Calculated properties

formula	symmetry	system	method	remark	E_surf [J/m²]
Ta2CSe	P-6m2	(11-20) surface, 6.4 Å film	PBE	-	1.6
ordered Sc0.5Al0.5N	Pna2_1, #33	(010) surface, 3.4 Å film	PET-OMat-S (machine-learned potential)	-	1.5
wurtzite zinc sulfide	P6_3mc, #186	(10-10) surface, 6.5 Å film	PBE	doubtful: it includes the strain energy of another functional's geometry	0.3
Ru2Rh	C2/c, #15	(001) surface, 4.2 Å film	LDA	-	2.9
Ag2CO3	P21/m	(001) surface, 14.8 Å film	PBE	doubtful: it includes the strain energy of another functional's geometry	0.4
AuAgIn	R3m, #160	(11-20) surface, 4.7 Å film	r²SCAN	doubtful: it includes the strain energy of another functional's geometry	0.7
Li2NbBiO6	R-3, #148	(11-20) surface, 10.4 Å film	MACE-MPA-0+D3(BJ) (machine-learned potential)	-	1.0
ordered Ta0.5Nb0.5N	P-6m2, #187	(11-20) surface, 8.8 Å film	PET-OMAD-S (machine-learned potential)	-	2.9